* Ge2STe (Pmc21), Al substituting for Ge (next to 1 S), 1 in 16: rVV10 (remark: doubtful) net spin moment of the cell 0.091 μB, largest spin moment on one atom 0.012 μB
* tetragonal SrRhGe$_3$(100) surface (I4mm, No. 107), t$_{film}$ = 4.4 Å: HISS calculated band gap 0.00 eV
* trigonal Hf$_3$SSe$_3$Te$_2$ (P3m1, No. 156), Cl at the S position, 1 of 4 replaced: optB88-vdW density of states within about 0.4 eV of the Fermi level 0.272 states/eV per atom
* orthorhombic Co$_2$Pt (Pnma, No. 62), neutral Pt vacancy, 24-atom simulation cell: SOGGA11 density of states within about 0.4 eV of the Fermi level 1.258 states/eV per atom, spin polarisation near the Fermi level -59.28 %, net spin moment of the cell 30.88 μB, largest spin moment on one atom 1.827 μB
* orthorhombic Si$_4$C$_3$Ge (Pmc2$_1$, No. 26), neutral Ge on the Si site (next to 2 C), 32-atom simulation cell, with respect to the elemental phases: BEEF-vdW formation energy 0.65 eV
* monoclinic LaBrI$_2$ (P2$_1$/m, No. 11): r2SCAN (remark: doubtful) mean electron effective mass 4.26 electron masses
* triclinic Ta$_8$Nb$_5$ (P$\bar{1}$, No. 2), neutral Ta vacancy (site 3 of 4), 26-atom supercell, Ta-rich conditions: PBEsol formation energy 3.34 eV
* rhombohedral zinc metastannate (ZnSnO$_3$) (R32, No. 155), neutral interstitial Zn, 40-atom simulation cell, with respect to the elemental phases: HSE06 (remark: doubtful: it includes the strain energy of another functional's geometry) formation energy 4.06 eV
* ZrTiN2 (I41/amd), (001) surface, 4.4 Å film: r2SCAN work function 2.49 eV
* cubic NbCo$_2$ (Fd$\bar{3}$m, No. 227), Sc at the Nb position, 1 of 8 replaced: PBEsol density of states within about 0.4 eV of the Fermi level 1.451 states/eV per atom, spin polarisation near the Fermi level -5.17 %
* Mg4Hf3ZrCu3AgIn4 (R3m): PBEsol (remark: doubtful) density of states within about 0.4 eV of the Fermi level 0.449 states/eV per atom
* Pt3Au (P4/mmm), (110) surface, 3.9 Å film: PBEsol work function 5.78 eV